First-principles data

Hf2S8SeTe (P-1, no. 2) was studied in vdW-DF3-opt2, where its cell volume per atom equals 22.5 Å³/atom.